First-principles data

HISS + one-dimensional multiphonon theory with HSE06 coupling gives the vacancy–B complex (V(Si)–B(C)) in 4H-carborundum (hexagonal-site C plus hexagonal-site Si, spin moment 0 μB at q = +1, 1 μB at q = 0) (remark: one charge is never the lowest (negative U); the same atoms are lower as another defect; the spin is unsure; it has rearranged away from the named sites; the carrier changes its orbital on the way; from an extrapolated curve; such values missed their lab check badly, and real capture can be far faster) a direct multiphonon electron capture cross-section at 300 K, charge state +1 of 4.6e-15 cm².
HISS + one-dimensional multiphonon theory with HSE06 coupling gives the H–vacancy complex (H(i)–V(Ga)) in β-gallium sesquioxide in C2/m, no. 12 (Ga sublattice position coordinated by 4 O atoms, mean separation 1.84 Å, total spin magnetization 2 μB (charge state +2), 1 μB (charge state +1)) (remark: the same atoms are lower as another defect; the carrier changes its orbital on the way; one vibration describes it poorly; the host also self-traps holes; from an extrapolated curve; the repulsion is overstated; such values missed their lab check badly, and real capture can be far faster) a direct non-radiative multiphonon capture cross-section for holes at 300 K, defect initially in charge state +1 of 5.1e-20 cm².
DD-r2SCAN + one-dimensional multiphonon theory with HSE06 coupling gives the vacancy–Zn complex (V(Ga)–Zn(Ga)) in alpha-gallium mononitride (spin-polarized, total moment 0 μB at charge state 0 and 1 μB at charge state -1, not the lowest-energy structure but a metastable one at charge state -1) (remark: the same atoms are lower as another defect; such values missed their lab check badly, and real capture can be far faster) a direct multiphonon electron capture cross-section at 300 K, charge state 0 of 7.2e-16 cm².
HSE06 + one-dimensional multiphonon theory gives C on Si's site in beta-Si3N4 in P63/m (net spin 1 μB at charge -1 and 0 μB at charge -2) (remark: one charge is never the lowest (negative U); such values missed their lab check badly, and real capture can be far faster) a direct multiphonon electron capture cross-section at 300 K, charge state -1 of 1.7e-16 cm², a direct multiphonon electron capture cross-section at 150 K, charge state -1 of 2.6e-17 cm², a direct multiphonon electron capture cross-section at 450 K, charge state -1 of 3.6e-16 cm², an electron trapping coefficient at 300 K via direct multiphonon emission, trap charge state -1 prior to capture of 2.3e-09 cm³/s and an activation energy of the electron capture cross-section near 300 K, charge state -1 of 0.06 eV.
HSE06 + one-dimensional multiphonon theory predicts that Se at the O position in baddeleyite (zirconium(IV) oxide) (O sublattice position coordinated by 3 Zr atoms, mean separation 2.09 Å, total spin magnetization 1 μB (charge state +3), 0 μB (charge state +2)) (remark: it has rearranged away from the named sites; one charge is never the lowest (negative U); the host also self-traps holes; the repulsion is overstated; depends on where the coupling is taken; such values missed their lab check badly, and real capture can be far faster) has a direct non-radiative multiphonon capture cross-section for holes at 300 K, defect initially in charge state +2 of 2.8e-20 cm², a direct non-radiative multiphonon capture cross-section for holes at 150 K, defect initially in charge state +2 of 8.5e-22 cm², a direct non-radiative multiphonon capture cross-section for holes at 450 K, defect initially in charge state +2 of 1.5e-19 cm², a hole capture coefficient Cp at 300 K by direct multiphonon capture, initial charge state +2 of 1.8e-13 cm³/s and an apparent activation energy Eσ for hole capture at charge +2, from the cross-section near 300 K of 0.12 eV.
HSE06 + one-dimensional multiphonon theory predicts that the Sn–Au complex (Sn(Si)–Au(Si)) in diamond cubic elemental silicon (total spin moment of 2 μB in the +1 charge state and 1 μB in the 0 charge state) (remark: the spin is unsure; from an extrapolated curve; such values missed their lab check badly, and real capture can be far faster) has a direct non-radiative multiphonon capture cross-section for holes at 300 K, defect initially in charge state 0 of 6.9e-15 cm², a direct non-radiative multiphonon capture cross-section for holes at 150 K, defect initially in charge state 0 of 2.8e-15 cm², a direct non-radiative multiphonon capture cross-section for holes at 450 K, defect initially in charge state 0 of 9.1e-15 cm², a hole capture coefficient Cp at 300 K by direct multiphonon capture, initial charge state 0 of 1.1e-07 cm³/s and an apparent activation energy Eσ for hole capture at charge 0, from the cross-section near 300 K of 0.02 eV.
r2SCAN + one-dimensional multiphonon theory with HSE06 coupling gives Ir at the Ti position in rutile titanium(IV) oxide in P42/mnm, no. 136 (total spin moment of 2 μB in the +1 charge state and 1 μB in the 0 charge state) (remark: depends on the cell's size; the host also self-traps holes; depends on where the coupling is taken; such values missed their lab check badly, and real capture can be far faster) a direct non-radiative multiphonon capture cross-section for holes at 300 K, defect initially in charge state 0 of 6.7e-16 cm².
r2SCAN + one-dimensional multiphonon theory with HSE06 coupling predicts that Sr on Hf's site next to a vacancy of O in monoclinic HfO2 in P21/c (on the O site with 3 Hf neighbours at a mean 2.08 Å, net spin 1 μB at charge +1 and 0 μB at charge 0) (remark: one charge is never the lowest (negative U); one charge would lose its carrier to a band; the host also self-traps holes; from an extrapolated curve; such values missed their lab check badly, and real capture can be far faster) has a direct non-radiative multiphonon capture cross-section for holes at 300 K, defect initially in charge state 0 of 6.4e-18 cm².